Within r2SCAN meta-GGA, delafossite copper gallium oxide (#166) is found to have a ρ of 6.30 g cm⁻³, a ΔE vs. competing phases of -12 meV per atom and a cohesive energy (E_coh) of 4.61 eV atom⁻¹. Experimentally, CuGaO2 (R-3m) has a density of 6.034 g/cm³ (X-ray). Sr7BeTa32O88 (P3) was studied in r2SCAN meta-GGA, where its net magnetization equals 0.0 μB/atom. Within r2SCAN meta-GGA, tetragonal Cr₁₆AuBi₄Ag₃O₅₆ (#79) is found to have a net magnetization of 0.0 μB/atom. AuBO3 (P21/m) was studied in r2SCAN+rVV10, where its elastic shear modulus equals 30 GPa and its E-modulus equals 77 GPa.